Computed values

PBE run on zinc-blende HgSe (110) surface (#216), 8.9 Å thin film finished: average nearest-neighbor distance = 2.626 angstrom, film thickness t from the outermost nuclear positions = 7.094 angstrom, shortest interatomic distance d_min = 2.625 angstrom
PBE run on Al1 B1 Ga3 In3 N8 (#8) finished: volume per atom = 12.4 Å3/atom
PBEsol run on Lu1 O8 Ta2 Y1 (#5), substitutional tungsten on the tantalum site (site 1 of 2), 1-in-4 replacement finished: calculated maximum gap around the Fermi energy = 3.030 eV, calculated ε(lowest unoccupied) − ε(highest occupied) = 0.056 eV
HSE06@PBE run on ordered Ga0.75Al0.25N (11-20) surface (#156), 4.8 Å thin film finished: calculated energy gap = 2.52 eV [measured: Ga0.75Al0.25N (alloy, amorphous): optical gap 4.1 eV (film, from transmission cutoff near 300 nm, UV-visible transmission)]
r2SCAN run on ordered W0.5Mo0.5GeSi (010) surface (#8), 9.8 Å thin film finished: mean density of states in a window of roughly ±0.2 eV centred on EF = 0.561 states/eV per atom
r2SCAN run on Bi1 Sb1 Se1 Te2, sheet finished: E_vac − E_CBM = 4.47 eV
r2SCAN+D4 run on As1 Ga1 In2 Sb2 (#44) (remark: doubtful: it includes the strain energy of another functional's geometry) finished: formation enthalpy = -0.24 eV atom⁻¹
MACE-MPA-0 (machine-learned potential) run on Zn2STe (R3m) finished: volume per atom = 24.7 Å3/atom
HSE06 run on galena (PbS) (#225), (110) slab, 14.6 Å thin film finished: calculated lowest direct bandgap = 0.521 eV [measured: bulk PbS (rocksalt, Fm-3m): smallest direct gap 0.41 eV (300 K, direct)]
PBE run on Al2 Cu1 (#63) finished: mean density of states in a window of roughly ±0.2 eV centred on EF = 0.351 states/eV per atom
PBEsol run on Ba1 S2 Sn1, (010) film, ≈12 Å thick, Ba → Pb substitution at the outermost Ba sites finished: average nearest-neighbor distance = 2.641 angstrom, distance between the outermost atomic planes = 8.760 angstrom, shortest interatomic distance between a substituted site and the remainder of the film = 2.667 angstrom
PBE run on EuCd2As2 (P-3m1) (remark: doubtful) finished: mean density of states in a window of roughly ±0.2 eV centred on EF = 0.283 states/eV per atom, spin polarization near the Fermi level = 85.02 %
PBEsol run on O4 Ta1 Ti1 (#65) finished: net magnetic moment μ = 0.11 Bohr magnetons per atom
HSEsol run on ordered In0.5Al0.5N (11-20) surface (#166), 7.7 Å thin film (remark: doubtful: the step to a band edge, which was taken from another method's bands, may not hold here) finished: calculated energy gap = 0.00 eV [measured: In0.5Al0.5N (alloy, wurtzite, P63mc): optical gap 2.56 eV (film, sputtered on sapphire, degenerate n-type 10^20-10^21 cm-3, Burstein-Moss shifted)]
PBEsol run on N2 Ta1 W1 (#156) finished: cell parameter a = 3.031 angstrom, cell parameter along the c axis = 6.164 angstrom, theoretical density = 13.30 g/cc, average nearest-neighbor distance = 1.965 angstrom, shortest interatomic distance d_min = 1.950 angstrom
PBEsol run on As1 Ba2 Bi3 Pd4 (#107) finished: formation enthalpy = -0.55 eV atom⁻¹
PBEsol+D3(BJ) run on Al1 Sb1, (110) film, ≈8 Å thick, Sb → Bi substitution at the outermost Sb sites finished: mean density of states in a window of roughly ±0.2 eV centred on EF = 0.352 states/eV per atom
LDA run on Mn2 O7 V2 (010) surface (#12), 12.8 Å thin film finished: electron work function = 4.96 eV
HSE06@PBE run on 1T-HfS2 (P-3m1), sheet, 3 layers finished: E_vac − E_CBM = 4.78 eV
LDA run on TaNbS2Se2 (P-6m2) (remark: doubtful) finished: mean density of states in a window of roughly ±0.4 eV centred on EF = 0.675 states/eV per atom
PBE+D3(BJ) run on O5 Ta1 V1 (#11), sheet, 1-layer-thick film finished: valence band maximum below the vacuum level = 8.62 eV
LDA run on Au1 Cu1 Sb1 (010) surface (#25), 14.7 Å thin film finished: electron work function = 4.80 eV
r2SCAN run on Au1 In4 (110) surface (#68), 11.3 Å thin film finished: average nearest-neighbor distance = 2.804 angstrom, film thickness t from the outermost nuclear positions = 10.38 angstrom, shortest interatomic distance d_min = 2.755 angstrom
PET-OMAD-S (machine-learned potential) run on Ge2 Hf1 Sn1 (#160) finished: volume per atom = 28.0 Å3/atom
PET-OMat-S (machine-learned potential) run on Fe3Ge2 (P-6m2), (11-20) surface, 3.9 Å film finished: surface energy γ = 1.30 J m-2
PBE run on C1 Si1 (#119), substitutional boron on the silicon site, biaxial ε∥ = -1.2% on (001), doping level 1/16 finished: cell parameter a = 3.060 angstrom, cell parameter along the c axis = 4.365 angstrom, average distance from the dopant site to its 4 nearest neighbors = 1.748 angstrom, ΔV_atom/V_atom = -1.112 %
PBEsol run on ordered Ti3In0.5Al0.5C (#123), substitutional silicon on the aluminum site, 1-in-4 replacement finished: mean density of states in a window of roughly ±0.4 eV centred on EF = 0.676 states/eV per atom
optB88-vdW run on ordered Hf0.5Ti0.5NBr0.5Cl0.5 (#6) finished: excess enthalpy over a mechanical mixture of P21/m HfTiN2Cl2 and P21/m HfTiN2Br2 = 2.083 meV/atom
PBEsol run on TiAl2, (010) film, about 12 Å thick, with Co for the outermost Al finished: electron work function = 3.90 eV
optB88-vdW run on antifluorite Mg2Sn (111) surface, 7.8 Å thin film finished: E_vac − E_CBM = 2.80 eV
PBE run on ordered Ge0.5Si0.5O2 (#14) finished: volume per atom = 8.9 Å3/atom
MACE-MPA-0 (machine-learned potential) run on Al1 Ge1 Na3 Se1 (#9), neutral aluminum vacancy, 24-atom supercell, elemental reference states finished: E_form = 0.55 eV